Calculated properties

K3Bi2PuSe6 (space group C2/m) was studied in r2SCAN+rVV10, where its 3p orbital population per K atom (occupied states) equals 6.0, its centre of gravity of the occupied K 3p states with respect to the top of the valence band equals -14.01 eV, its 6s orbital population per Bi atom (occupied states) equals 2.0, its centre of gravity of the occupied Bi 6s states with respect to the top of the valence band equals -10.44 eV, its 6p orbital population per Bi atom (occupied states) equals 2.2 and its 6d orbital population per Pu atom (occupied states) equals 2.0.